Calculated properties

a-InGaZnO (In:Ga:Zn = 1:3:2), O atom (bonded to 2 Ga and 2 Zn; 2.67 Å from the defect) at an O vacancy holding one H (charge +1; as H on metal; the missing O was bonded to 3 Ga and 1 Zn; nearest metals Ga at 1.8 Å, Ga at 2.2 Å, Ga at 2.3 Å, Zn at 2.3 Å and Ga at 2.9 Å)
functional: r2SCAN
remark: not checked against measurements; a learned potential made the glass; without the cell's charged background, about 0.2 eV higher per unit of positive charge; with the core hole its sign may differ
initial-state O 1s binding energy relative to the average for oxygen in the defect-free film: 0.77 eV
initial-state ΔBE(O 1s) vs. the same atom without the defect: 0.36 eV